Computed values

We ran HISS+SOC on Lu2Rh5B4 in Fmmm and found that its density of electronic states g(E) within roughly 0.4 eV on either side of the Fermi level is 0.217 states/eV per atom. We ran MS-B86bl on the neutral point defect C_{i} in monoclinic Ag2CuAl in P2/m (32-atom simulation cell) and found that its density of electronic states g(E) within roughly 0.4 eV on either side of the Fermi level is 0.274 states/eV per atom. We ran GGA-PBEsol on In3GaAl2P3Sb2As in R3 and found that its density of electronic states g(E) within roughly 0.4 eV on either side of the Fermi level is 0.087 states/eV per atom and its ΔE_mix vs. R3 In4Al2P3Sb2As and R3 Ga4Al2P3Sb2As is 37.41 meV per atom. We ran HSE on the point defect Si_{Sn} (site 1 of 2) in tetragonal YRu4Sn6 in I-42m (on 1 of 18 sublattice sites) and found that its density of electronic states g(E) within roughly 0.4 eV on either side of the Fermi level is 0.424 states/eV per atom. When Al substituting for V (site 1 of 3) in TiV3O8 in P1 (1 in 9) is calculated with HSE (remark: doubtful: the cell isn't fully relaxed), the density of electronic states g(E) within roughly 0.4 eV on either side of the Fermi level is 0.000 states/eV per atom, the total spin magnetic moment of the cell is 7 μB and the largest atomic spin magnetic moment is 0.837 μB. We ran r²SCAN on the point defect Cd_{Ge} in cubic Hf4Co7Ge6 in Im-3m (on 1 of 12 sublattice sites) and found that its density of electronic states g(E) within roughly 0.4 eV on either side of the Fermi level is 0.379 states/eV per atom. We ran optB88-vdW on the point defect Ge_{Bi} (site 2 of 2) in monoclinic LaY5Bi6 in C2/m (on 1 of 18 sublattice sites) and found that its density of electronic states g(E) within roughly 0.4 eV on either side of the Fermi level is 0.212 states/eV per atom. When Rh3NiZn4 in P4/mmm is calculated with HSE, the density of electronic states g(E) within roughly 0.4 eV on either side of the Fermi level is 0.324 states/eV per atom. We ran HSE on the neutral point defect Cu_{Ti} (6-fold site) in monoclinic Ti10CuSb5 in C2 (32-atom simulation cell) and found that its density of electronic states g(E) within roughly 0.4 eV on either side of the Fermi level is 0.535 states/eV per atom. When the neutral point defect Ge_{Ti} (8-fold site) in orthorhombic Zr5Ti5Ge6 in Amm2 (32-atom simulation cell) is calculated with GGA-PBEsol, the density of electronic states g(E) within roughly 0.4 eV on either side of the Fermi level is 0.637 states/eV per atom. We ran LDA on the point defect Hg_{Al} (site 3 of 6) in trigonal MnCu3Al6 in P3m1 (on 1 of 24 sublattice sites) and found that its density of electronic states g(E) within roughly 0.4 eV on either side of the Fermi level is 0.388 states/eV per atom, its DOS spin polarization near EF is -35.03 % and its largest atomic spin magnetic moment is 1.280 μB. When HfCo2B2 in I4/mmm is calculated with r2SCAN+SOC, the density of electronic states g(E) within roughly 0.4 eV on either side of the Fermi level is 0.393 states/eV per atom. When the point defect Pb_{Zr} in 1T-zirconium ditelluride (11.1% Pb-doped) is calculated with HSE, the density of electronic states g(E) within roughly 0.4 eV on either side of the Fermi level is 0.283 states/eV per atom. We ran r2SCAN+SOC on the point defect Pt_{Mo} in A15 Mo3Ge (on 1 of 24 sublattice sites) and found that its density of electronic states g(E) within roughly 0.4 eV on either side of the Fermi level is 0.534 states/eV per atom. When La3Pd4 in R-3 is calculated with r2SCAN+SOC, the density of electronic states g(E) within roughly 0.4 eV on either side of the Fermi level is 0.577 states/eV per atom. When Pd2AsTe in P21/c is calculated with BEEF-vdW, the density of electronic states g(E) within roughly 0.4 eV on either side of the Fermi level is 0.473 states/eV per atom.